Computed values

compound; space group; system; functional; result
wurtzite GaN; P63mc; Pt on Ga's site, charge +2, spin 1/2, about Cs symmetry, nucleus: Ga with 4 N at 1.92 to 2.01 Å, 3.21 Å from the atom with the most spin, mean of 4 alike; HSE06; "CQ(⁶⁹Ga) 26.2 MHz; asymmetry parameter η 0.29; local spin population from Voronoi analysis -0.001 electrons; Ns↑ − Ns↓ in the atom's PAW sphere -0.001 electrons; PAW-sphere p spin population of the atom -0.003 electrons; d contribution to the site's PAW-sphere spin magnetisation 0.002 electrons"
beta-Ga2O3; -; Li atom occupying a Ga lattice site next to an Al atom occupying a Ga lattice site, charge -1, spin 1/2, on the Ga site with 4 O at a mean 1.84 Å and the Ga site with 6 O at a mean 2.00 Å, about C1 symmetry, nucleus: Ga with 6 O at 1.92 to 2.09 Å, 2.01 Å from the atom with the most spin; DD-PBE0 on HSE06 geometries; "CQ(⁶⁹Ga) 12.9 MHz; local spin population from Voronoi analysis -0.007 electrons"